Calculated properties

rSCAN predicts that M'-LuTaO4 [P2/c] (remark: doubtful: it includes the strain energy of another functional's geometry) has a formation energy of -3.57 eV/atom.